An O atom (bonded to 3 Ga; 2.60 Å from the defect) at interstitial H (charge -1; as H on metal; nearest metals Ga at 1.7 Å, Ga at 1.9 Å, Ga at 2.8 Å, Ga at 3.2 Å and Ga at 3.3 Å) in amorphous form of Ga₂O₃ was studied in HSE06 on r²SCAN geometries (remark: such values missed their lab check; a learned potential made the glass; usually not the lowest form at this charge), where its nuclear quadrupole coupling constant C_Q of ¹⁷O equals 6.44 MHz.
Within r²SCAN ΔSCF on HSE06 geometries, an added F atom (bonded to 1 Si at 1.61 Å; 0.4 Å into the amorphous SiO2 from the interface at the Si face (0001) of 4H-SiC) at a regular C-C bond with added 2 F (charge 0; 0.4 Å into the 4H-SiC from the interface at the Si face (0001) of 4H-SiC) in a stack of SiO₂/4H-SiC (polar faces, model 4) (remark: atoms' shifts narrowly missed their lab check; one small model of the interface; a bond of the stack has broken; the named bond stays whole, and another breaks) is found to have a F 1s XPS peak position in binding energy (4H-SiC VBM at zero, calibrated to one measured peak) of 684.59 eV.
Within PBEsol (partly with r²SCAN force constants) + T-matrix, Ti in an interstitial position in wurtzite AlN in P6₃mc (charge +2, 2 unpaired electrons) (remark: not checked against measurements; the defect's scattering is probably a little low; a charged defect's resonance can depend on the cell's size; leaves out scattering by the defect's spin or reorientation) is found to have a lowest frequency of resonant phonon scattering, identified from phase shifts, sharp or broad of 4.2 THz.
SiH₂I₂* → SiH₂I* + I* over Si-terminated Mo₃Si(110) in the presence of 3.0 CO per nm² (1.35 nm² cell) was studied in harmonic transition-state theory on optB88-vdW//rev-vdW-DF2 (remark: the same calculation in rev-vdW-DF2 missed its lab check on clean surfaces' barriers; it may split as it lands), where its log10(k_f/s⁻¹) at 200 °C equals 10.8, its log10(k_f/s⁻¹) at 300 °C equals 11.1 and its log10(k_f/s⁻¹) at 400 °C equals 11.3.
A Ga atom (neighbours O at 1.84, 1.85, 1.90, 1.94 and 2.03 Å; nearest metal Zn at 2.98 Å; 2.53 Å from the defect) at interstitial H (charge +1; as a hydroxyl; nearest metals Zn at 2.4 Å, Ga at 2.5 Å, Ga at 2.5 Å, In at 2.7 Å and In at 2.8 Å) in amorphous In-Ga-Zn-O (In:Ga:Zn = 1:4:1) was studied in r2SCAN meta-GGA (remark: not checked against measurements; a learned potential made the glass; without the cell's charged background, about 0.2 eV higher per unit of positive charge; with the core hole its sign may differ), where its ΔE_B(Ga 1s, initial state) with respect to the pristine-film Ga average equals -0.28 eV and its Ga 1s binding energy shift in the initial-state approximation, relative to the same atom without the defect equals 0.41 eV.
rocksalt-structured GaN with 8.33% of its cation sites taken by Be and 8.33% by Sn (stress-free, one quasi-random Ga40Be4Sn4N48 cell) was studied in r²SCAN+rVV10 (remark: this method missed its lab check), where its E − E_wz equals 802.6 meV per formula unit.
The C-Ge pair (Cᵢ–Ge_{C}) in cubic diamond (C) (charge -1, Cs symmetry, local vibrational mode: the 5th highest of 5 found about its light atoms, mostly of atoms other than the defect's C) was studied in r2SCAN meta-GGA (remark: the defect has a further local mode, which wasn't calculated), where its fractional contribution of a nearby carbon atom to the kinetic energy of the mode (3rd highest of 3 such contributions) equals 0.02.
An O atom (bonded to 3 Ga; 3.10 Å from the defect) at an O vacancy (charge 0; the missing O was bonded to 3 Ga; nearest metals Ga at 1.5 Å, Ga at 1.6 Å, Ga at 2.4 Å, In at 3.4 Å and Ga at 3.4 Å) in amorphous In-Ga-O with In:Ga = 1:1 was studied in r2SCAN meta-GGA (remark: not checked against measurements; a learned potential made the glass; with the core hole its sign may differ), where its ΔE_B(O 1s, initial state) with respect to the pristine-film O average equals 0.33 eV and its O 1s binding energy shift in the initial-state approximation, relative to the same atom without the defect equals -0.17 eV.
Within DFT-LDA, polar orthorhombic (Pca21) Hf0.5Zr0.5O2 with Tm on 6.25% of the cation sites and compensating vacancies on 1.56% of the O sites (stress-free, one quasi-random Hf15Zr15Tm2O63 cell) is found to have a mean static dielectric constant at fixed strain of 22.7, a low-frequency dielectric constant along [100], the long axis, at constant strain of 19.8, a constant-strain static dielectric constant, b-axis component of 24.2 and a static dielectric constant along the polar c axis at fixed strain of 23.9.
Within LAK on r²SCAN geometries, heavily Se-doped In₂O₃ (Ia-3) with 2.08% substitution on the O sublattice (9.5×10²⁰ cm⁻³) (periodic array of neutral dopants, at the undoped r2SCAN lattice, no spin-orbit coupling) (remark: not checked against measurements) is found to have a calculated mean energy of the second-lowest impurity band in the gap above the valence band edge of 0.72 eV, a calculated E_min − E_VBM of the second-lowest impurity band in the gap of 0.70 eV, a calculated second-lowest in-gap impurity-band top, E − E_VBM of 0.74 eV, an electron occupancy of the next-to-lowest impurity band in the gap of 100 %, a share on Se of the second-lowest impurity band in the gap of 29 % and a share of the second-lowest impurity band in the gap residing on Se's neighboring atoms of 7 %.
Within r²SCAN with semicore states, an In atom (bonded to 5 O at 2.07 to 2.29 Å) in amorphous In-Zn-O with In:Zn = 5:1 (defect-free, quenched sample 4) (remark: such values missed their lab check, which had only other elements; a learned potential made the glass; the sign means little, as η is near 1) is found to have a ¹¹⁵In C_Q of -149 MHz.
the gas-phase protolysis SiBr4 + CH3CH2OH → SiBr3OCH2CH3 + HBr was studied in ωB97X-D3(BJ), where its 298 K reaction entropy at 1 bar equals -6.0 J/(mol K) and its zero-point energy correction to the reaction enthalpy equals -9.6 kJ/mol.